DFT results

[r2SCAN+U] Cr4O5S (space group P321, no. 150): shear modulus = 108 GPa, Young's modulus = 274 GPa
[DFT-r2SCAN] YScH (space group P6_3/mmc, no. 194): shear modulus = 35 GPa, Young's modulus = 86 GPa
[r2SCAN+rVV10] chalcopyrite cadmium silicon arsenide (102) surface: surface energy = 0.79 J/m2
[r2SCAN+rVV10] SnSiSe4 (space group I-42m, no. 121): volume = 27.3 Å³/atom
[DFT-r2SCAN] Ti2Cu3 (space group I4/mmm, no. 139) (remark: the magnetic order is undecided): largest atomic moment = 0.48 μB, magnetisation = 0.00 T, size of the spin polarisation at Fermi level = 0.00 %, lead of parallel spins over the best other order = -3 meV per magnetic atom
[at 0 K, the Pockels tensor] YCu3Sc2S6 (space group P2/m, no. 10): largest clamped Pockels coefficient r = 0.00 pm/V, largest clamped n³r over the permittivity along the field = 0.00 pm/V, clamped n³r in the best direction = 0.0 pm/V
[DFT-r2SCAN] Ta2VMn3 (10-10) surface (space group P-3m1, no. 164), NSP calculation: work function = 4.20 eV
[DFT-r2SCAN] Hf2IrAl3 (space group R-3m, no. 166): calculated band gap = 0.00 eV
[DFT-r2SCAN] VWMo (space group P3m1), (11-20) surface: surface energy = 3.21 J/m2
[r2SCAN+DMFT at 600 K with a fixed double counting] ThMn2Fe2P12 (space group C2/m, no. 12), double counting: fixed, bands: r2scan, kelvin: 600: resistivity's change with a tenth of the assumed scattering rate = 33 %, paramagnet's electronic thermal conductivity at 600 K by DMFT = 3.0 W/(m K)
[DFT-r2SCAN] Ca2AgO3 (space group Aem2): bulk modulus = 99 GPa
[Boltzmann equation in r2SCAN+U] Tl2Ni2O7 (space group Imma): share of the lattice thermal conductivity that is tunnelling between modes at 300 K by the Boltzmann equation in r2SCAN+U = 32.76 %, ratio of the best direction's lattice thermal conductivity to the worst's at 300 K by the Boltzmann equation in r2SCAN+U = 1.56, lattice thermal conductivity in its worst direction at 300 K by the Boltzmann equation in r2SCAN+U = 1.25 W/(m K), mean width of the phonons, as a share of their frequency, at 300 K by the Boltzmann equation in r2SCAN+U = 5.99 %, mean lattice thermal conductivity at 300 K by the Boltzmann equation in r2SCAN+U = 1.63 W/(m K)
[a fit to the RPA's screening (on r2SCAN's bands)] Cd3Ge2Te3Se2 (space group R3m, no. 160): inverse range of the screening = 1.15 Å⁻¹
[phonons at Γ and the response to a field (r2SCAN)] ZrAuGa (space group F-43m, no. 216), temperature: 900, bands: hse06, carriers: holes, doping: 19: static permittivity, as AMSET was given it = 22.2, polar phonon's effective energy = 25 meV
[r2SCAN+D4] AlHfTe (space group P4/nmm, no. 129): density = 8.49 g/cm³, energy above competing phases = 199 meV/atom, states at Fermi level = 0.45 per eV per atom
[r2SCAN+rVV10] Cd2In4Sn2AsP7 (space group Cm, no. 8), temperature: 300: lattice thermal conductivity along c at 300 K by the Boltzmann equation in r2SCAN = 19.76 W/(m K)
[DFT-r2SCAN] LaSn3SiP3S12 (space group P1): volume = 23.8 Å³/atom
[r2SCAN+U] K2NiO2 (space group Pa-3, no. 205) (remark: the magnetic order is undecided): magnetic moment = 0.40 μB/atom
[DFT-PBEsol] Pt9AuAs2Se6 (space group P1), (102) surface: surface energy = 1.01 J/m2
[r2SCAN+rVV10] MgZnSi2P4 (space group P2_1, no. 4): density = 2.83 g/cm³, energy above competing phases = 17 meV/atom, cohesive energy = 3.85 eV/atom
[HSE06, of the electrons alone, at long wavelengths] AgPN2 (space group I-42d, no. 122): birefringence = 0.047, refractive index = 2.282
[HSE06 with spin-orbit coupling where it matters, at 300 K] HfTiS6 (space group P-1, no. 2), carriers: electrons: density-of-states mass of the electrons in HSE06 = 1.20 mₑ
[DFT-HSE06] Cs2Hf3O6(O2) (space group C2/m): calculated band gap = 3.09 eV
[DFT-r2SCAN] MoGeAs (space group Cm): magnetic moment = 0.00 μB/atom